{"formula": "Pb₂TeO₅(110)", "sg": "C2/c, #15", "xc": "r²SCAN", "surface formation energy [J/m^2]": 0.44}
{"formula": "SnPdHo(210)", "sg": "Pnma, #62", "xc": "r²SCAN", "surface formation energy [J/m^2]": 1.20}
{"formula": "Y2Co2Cu", "sg": "Immm", "case": "(112) surface", "xc": "r²SCAN", "surface formation energy [J/m^2]": 1.38}
{"formula": "orthorhombic bismuth chromite(001)", "xc": "r²SCAN", "surface formation energy [J/m^2]": 1.17}
{"formula": "ZnMgCa(101)", "sg": "Amm2, #38", "xc": "r²SCAN", "surface formation energy [J/m^2]": 0.78}
{"formula": "AuLiS(131)", "sg": "Fddd, #70", "xc": "r2SCAN+rVV10", "surface formation energy [J/m^2]": 0.64}
{"formula": "strontium orthogermanate (Sr₂GeO₄)", "sg": "P2₁/c, #14", "case": "(011) face", "xc": "r²SCAN", "surface formation energy [J/m^2]": 0.91}
{"formula": "Au₂Hf(001)", "sg": "I4/mmm, #139", "xc": "GGA-PBEsol", "surface formation energy [J/m^2]": 1.84}
{"formula": "Zn₂Pd₂Ba(111)", "sg": "Fddd, #70", "xc": "r²SCAN", "surface formation energy [J/m^2]": 0.70}
{"formula": "MgCdSe2", "sg": "I-42d", "case": "(110) surface", "xc": "r2SCAN+rVV10", "surface formation energy [J/m^2]": 0.55}
{"formula": "Be₃Ta(0001)", "sg": "R3̄m, #166", "xc": "r²SCAN", "surface formation energy [J/m^2]": 2.85}
{"formula": "Ga₅Ta₆(112̄2)", "sg": "P6₃/mmc, #194", "xc": "r²SCAN", "surface formation energy [J/m^2]": 2.26}
{"formula": "Cd31RuSe32", "sg": "P1", "case": "(100) surface", "xc": "r²SCAN", "surface formation energy [J/m^2]": 0.30}
{"formula": "Ca₇Ge₃N₂(103)", "sg": "I4/mmm, #139", "xc": "r²SCAN", "surface formation energy [J/m^2]": 0.57}
{"formula": "AlTa₂C(101̄0)", "sg": "P6₃/mmc, #194", "xc": "DFT-LDA", "surface formation energy [J/m^2]": 2.55}
{"formula": "AlAu₅Ag(112)", "sg": "P4/mmm, #123", "xc": "r²SCAN", "surface formation energy [J/m^2]": 0.92}
{"formula": "Ga₂AgPSe₂(001)", "sg": "I4̄m2, #119", "xc": "r2SCAN+rVV10", "remark": "may be polar", "surface formation energy [J/m^2]": 1.16}
{"formula": "Sc2GaAl", "sg": "Fm-3m", "case": "(110) surface", "xc": "GGA-PBEsol", "surface formation energy [J/m^2]": 1.30}
{"formula": "Cu₅NaBr₁₂(11̄1)", "sg": "P1̄, #2", "xc": "r2SCAN+rVV10", "surface formation energy [J/m^2]": 0.16}
{"formula": "olivine-type calcium thiosilicate(210)", "xc": "r²SCAN", "surface formation energy [J/m^2]": 0.65}
{"formula": "MgAu2Ga", "sg": "P63/mmc", "case": "(10-11) surface", "xc": "r2SCAN+rVV10", "surface formation energy [J/m^2]": 1.19}
{"formula": "ordered Hg₀.₇₅Zn₀.₂₅Se(001)", "sg": "I4̄2m, #121", "xc": "r²SCAN", "surface formation energy [J/m^2]": 0.18}
{"formula": "Hf₁₅MnO₃₂(012̄)", "sg": "P1, #1", "xc": "r²SCAN", "surface formation energy [J/m^2]": 1.49}
{"formula": "Pb₂GaCo₃(101̄1)", "sg": "P6/mmm, #191", "xc": "r²SCAN", "surface formation energy [J/m^2]": 0.56}
{"formula": "rock-salt lead monoselenide(100)", "xc": "r²SCAN", "surface formation energy [J/m^2]": 0.25}
{"formula": "Sr7ZnAl12O24Se2", "sg": "R3m", "case": "(10-11) surface", "xc": "r²SCAN", "remark": "may be polar", "surface formation energy [J/m^2]": 1.32}
{"formula": "GaTa(100)", "sg": "P4/mmm, #123", "xc": "r²SCAN", "surface formation energy [J/m^2]": 2.01}
{"formula": "ordered Mg₀.₆Hg₀.₄Se(100)", "sg": "I4̄m2, #119", "xc": "r2SCAN+rVV10", "surface formation energy [J/m^2]": 0.49}
{"formula": "BaAu11Zn", "sg": "C2/m", "case": "(041) surface", "xc": "r²SCAN", "surface formation energy [J/m^2]": 0.86}
{"formula": "PbCs₂Te₃(113̄)", "sg": "C2/m, #12", "xc": "r2SCAN+rVV10", "remark": "perhaps lowered by a distortion", "surface formation energy [J/m^2]": 0.23}
{"formula": "W7Mo24Cr", "sg": "Fm-3m", "case": "(211) surface, no spin", "xc": "r²SCAN", "surface formation energy [J/m^2]": 3.27}
{"formula": "HfGeTe4", "sg": "Cmc21", "case": "(010) surface", "xc": "r2SCAN+D4", "surface formation energy [J/m^2]": 0.15}